HSE06 hybrid DFT gives MgTa2S4 (Pnnm) an atomic volume of 17.8 Å^3/atom. r2SCAN meta-GGA gives Nb2MgCu4Te8 (I-4m2) (temperature: 300) a lattice thermal conductivity along the most conductive direction at 300 K (BTE, r2SCAN) of 3.33 W/(m K), an average LTC at 300 K excluding isotope scattering, from r2SCAN Boltzmann transport calculations of 2.72 W/(m K), a proportion of heat-carrying phonon scattering due to four-phonon interactions in an r2SCAN BTE calculation at 300 K of 9.9 %, a cutoff MFP giving half of the total lattice thermal conductivity at 300 K by the BTE with the r2SCAN meta-GGA of 73.6 nm, a κ_lat along the a axis at 300 K from the phonon Boltzmann equation in r2SCAN of 3.33 W/(m K) and a r2SCAN lattice thermal conductivity κL in the b direction at 300 K from the phonon Boltzmann equation of 3.33 W/(m K).